{"formula": "NbSi2", "sg": "P6222", "case": "interstitial C, under 1 bar each of CH4 and H2, if no compound forms", "xc": "r²SCAN+rVV10 on rescaled r²SCAN geometries", "remark": "not checked against measurements", "common logarithm of the equilibrium C-to-host atom ratio in solid solution at 100 °C": -43.5, "common logarithm of the equilibrium C-to-host atom ratio in solid solution at 400 °C": -21.8, "common logarithm of the equilibrium C-to-host atom ratio in solid solution at 800 °C": -11.6}